Simulation summary

| crystal | space group | functional | result |
|---|---|---|---|
| Ba<sub>3</sub>Nb<sub>2</sub>S<sub>9</sub> | P2<sub>1</sub>/c | r²SCAN+rVV10 | hole mass (along a) 1.2 m_e; hole mass (normal to the ab plane) 2.7 m_e; hole mass (along b) 5.7 m_e |
| C<sub>5</sub>H<sub>8</sub>FNO<sub>2</sub> | P2<sub>1</sub>2<sub>1</sub>2<sub>1</sub> | r²SCAN+rVV10 | hole mass (along a) 14 m_e; hole mass (along c) 18 m_e; hole mass (along b) 22 m_e |